TaFeB (P-62m), (10-10) surface, ending in half a plane of Fe over B; r2SCAN; work function 4.5 eV
defect chalcopyrite CdAl2Te4 (I-4), interstitial Al; r2SCAN+rVV10 with HSE06 band edges (remark: further charges may be stable); zero-phonon line for hole capture in charge state +2 1.40 eV; Franck–Condon shift for hole capture at charge +2 0.50 eV; mean energy of the phonons coupled to hole capture by a centre of charge +2 20 meV; lower bound on the Huang–Rhys factor S for hole capture in charge state +2 25.0; classical barrier for nonradiative hole capture in charge state +2 0.41 eV; peak photon energy emitted if hole capture by the +2 charge state is radiative 0.90 eV
AlCV2 MAX phase, isolated Ir impurity; r2SCAN (remark: it replaces Al); dissolution energy at saturation 0.86 eV; volume change 0.0 Å³ per solute atom
ordered CuGaSe1.5S0.5 (C2), (110) face, outermost layer Cu, subsurface Se, from the bulk band edges; r2SCAN; conduction band minimum below the vacuum level 4.3 eV
Ca2N2Zn (I4/mmm), calcium-on-zinc antisite defect; r2SCAN with HSE06 band edges; charge-state transition level (0/1+) referenced to the VBM 0.34 eV; charge-state transition level (0/1+) under the CBM 1.30 eV
clinosafflorite (As2Co), selenium on the arsenic site, 4e site (0.35, 0.63, 0.13); HSE06; charge-state transition level (0/1+) referenced to the VBM 0.28 eV; charge-state transition level (0/1+) under the CBM 0.00 eV
Zn2Si2AsP3 (C2), O on P's site, site 4c at 0.25 0.76 0.27; r2SCAN with HSE06 band edges; zero-phonon line for hole capture in charge state -1 1.25 eV; Franck–Condon shift for hole capture at charge -1 0.66 eV; mean energy of the phonons coupled to hole capture by a centre of charge -1 20 meV; lower bound on the Huang–Rhys factor S for hole capture in charge state -1 32.6; classical barrier for nonradiative hole capture in charge state -1 0.13 eV; peak photon energy emitted if hole capture by the -1 charge state is radiative 0.59 eV
arsenopyrite-type RuSbTe, iodine on the tellurium site, at the allowed chemical potentials that minimize its formation energy; r2SCAN with HSE06 band edges; charge-state +1 formation energy (EF at the VB maximum) 0.96 eV
Ba3In2O6 (I4/mmm), migration of the barium vacancy, ion charge: 2, path: the easiest; r2SCAN on a learned potential's paths; activation energy for migration 1.26 eV
Mg5Pd2 (P63/mmc), dilute Cr solute; r2SCAN (remark: it replaces Pd; with a chemical potential of -1.46 eV for the replaced atom); impurity solution energy relative to its pure element 0.87 eV
AgAuO2 (P2_1/c), carbon on the oxygen site; DD-RSH-CAM (remark: further charges may be stable); charge-state transition level (1-/0) referenced to the VBM 1.58 eV; charge-state transition level (1-/0) under the CBM 0.71 eV
MnNiO8Se2 (P-3m1), (10-12) face, outermost layer O, subsurface 2 O; r2SCAN+U; Ni magnetic moment (topmost sites, within atomic spheres) 1.68 μ_B; Mn magnetic moment (topmost sites, within atomic spheres) 4.18 μ_B
In2O7Si2 (C2/m), aluminum on the silicon site; r2SCAN with HSE06 band edges (remark: further charges may be stable); ZPL position for electron capture by a center of charge 0 3.31 eV; relaxation energy for electron capture in charge state 0 1.11 eV; avg. phonon energy (e⁻ capture at q = 0) 67 meV; lower bound on the electron–phonon coupling strength (Huang–Rhys S) for electron capture at defect charge 0 16.5; classical NMP barrier (e⁻ capture, initial charge state 0) 1.10 eV; peak emission energy Eem for electron capture at charge 0 (if radiative) 2.21 eV
CdCON2H4Cl2 (P-1), chlorine vacancy defect, 2i Wyckoff site with reduced coordinates (0.29, 0.5, 0.68); r2SCAN+rVV10 with HSE06 band edges; charge-state transition level (1-/1+) referenced to the VBM 3.17 eV; charge-state transition level (1-/1+) under the CBM 2.09 eV
As2Ba3O8 (R-3m), interstitial arsenic; r2SCAN with HSE06 band edges; charge-state transition level (1+/3+) referenced to the VBM 2.48 eV; charge-state transition level (1+/3+) under the CBM 3.81 eV; charge-state transition level (1-/1+) referenced to the VBM 3.54 eV; charge-state transition level (1-/1+) under the CBM 2.74 eV; charge-state transition level (3-/1-) referenced to the VBM 4.83 eV; charge-state transition level (3-/1-) under the CBM 1.45 eV
InGa2Sb3 (Cc), interstitial Ga; r2SCAN+rVV10 with HSE06 band edges (remark: further charges may be stable); charge-state transition level (0/1+) referenced to the VBM 0.64 eV; charge-state transition level (0/1+) under the CBM 0.00 eV
Ba3Ge5 (Cmcm), (110) surface, ending in Ge over Ge and 2 Ba; r2SCAN; surface formation energy 0.6 J/m²
O8SrTe3 (P4_2/m), sulfur on the oxygen site, 8k site at (0.19, 0.59, 0.19), growth conditions most favorable to the defect; r2SCAN with HSE06 band edges (remark: further charges may be stable); formation energy for EF in the middle of the band gap 4.94 eV
zinc blende Si0.5Ge0.5 (F-43m), arsenic on the silicon site paired with an interstitial hydrogen atom, chemically ordered alloy; HSE06 (remark: As_Si–H_i(0) can rearrange into a lower defect; As_Si–H_i can rearrange into a lower defect); complex binding energy for EF = Ev + Eg/2 (positive = bound) 0.49 eV; complex binding energy for n-type limit, EF = Ec (positive = bound) 0.49 eV; complex binding energy for neutral pair from neutral constituents (positive = bound) 1.40 eV
orthorhombic LaScO3 (Pnma), interstitial La; DD-RSH-CAM (remark: further charges may be stable); charge-state transition level (2+/3+) referenced to the VBM 4.91 eV; charge-state transition level (2+/3+) under the CBM 2.31 eV; charge-state transition level (1+/2+) referenced to the VBM 5.50 eV; charge-state transition level (1+/2+) under the CBM 1.72 eV; charge-state transition level (1-/1+) referenced to the VBM 5.56 eV; charge-state transition level (1-/1+) under the CBM 1.66 eV
BaAg4Te3 (P4/mmm), (102) surface, ending in Ag over AgTe, from the bulk band edges; HSE06; conduction band minimum below the vacuum level 3.8 eV
LiMg2Ga (Fm-3m), dilute Cu solute; r2SCAN (remark: it replaces Ga); dissolution energy at saturation -0.11 eV; volume change -6.7 Å³ per solute atom; strongest solute–vacancy binding energy among neighboring sites -0.06 eV
cubic BAs (F-43m), As on B's site next to C on As's site; HSE06 (remark: As_B–C_As(0) can rearrange into a lower defect; As_B–C_As can rearrange into a lower defect); total spin moment for q = 0 1 μ_B
CsLiHgTe2 (I-4m2), Ba on Cs's site; r2SCAN+rVV10 with HSE06 band edges; charge-state transition level (0/1+) referenced to the VBM 1.49 eV; charge-state transition level (0/1+) under the CBM 0.01 eV